{"compound": "an O vacancy with added 2 H near the interface of amorphous SiO2 on amorphous InGaZnO4", "system": "1.3 Å into the amorphous InGaZnO4 from interface 1", "method": "HISS", "remark": "one site in one model; a lower structure may be missing; not checked against measurements", "total energy gain from adding 2 free H atoms, charge state +2 throughout [eV]": 5.64}
{"compound": "O vacancy decorated with 2 H atoms near the amorphous Al2O3/amorphous InGaZnO4 interface", "system": "1.5 Å into the amorphous InGaZnO4 from interface 1", "method": "HSE06", "remark": "one site in one model; a nearby site is lower; a lower state of another sort isn't counted; a lower structure may be missing; the passivant doesn't stay bonded at the defect; includes a wider rearrangement of the stack; not checked against measurements", "−ΔE for the capture of 2 free H atoms, EF at the VBM of a-InGaZnO4 [eV]": 10.81, "energy released on binding 2 free H atoms, for EF at mid-gap of amorphous InGaZnO4 [eV]": 8.18}